Computed values

Formula	System	Theory	Remark	Ground-state IAO charge of In [e]
amorphous Al₂O₃ film on amorphous In₃GaZn₂O₈	In atom (bonded to 4 O at 2.03 to 2.17 Å; 4.4 Å into the amorphous In3GaZn2O8 from the interface) in a stack	hybrid DFT (HSE06)	one small model of the interface	1.26
atomistic model 2 of the all-amorphous SiO₂-on-InGaZnO₄ stack	In atom (bonded to 5 O at 2.04 to 2.47 Å and 1 F at 2.19 Å; bonded to the added F; at the interface) at an O vacancy with added 2 F (charge 0; 2.0 Å into the amorphous InGaZnO4 from the interface) in a stack	hybrid DFT (HSE06)	one small model of the interface	1.30
amorphous HfO2 on amorphous InGaZnO4	In atom (bonded to 5 O at 2.19 to 2.35 Å and 1 Ga at 2.96 Å; 1.9 Å from the defect's centre; 4.7 Å into the amorphous InGaZnO4 from the interface) at an O vacancy (charge 0; 6.5 Å into the amorphous InGaZnO4 from the interface) in a stack	hybrid DFT (HSE06)	one small model of the interface	0.93
amorphous HfO₂ film on amorphous In₂O₃	In atom (bonded to 6 O at 2.09 to 2.38 Å; 5.1 Å into the amorphous In2O3 from the interface) in a stack	hybrid DFT (HSE06)	one small model of the interface	1.22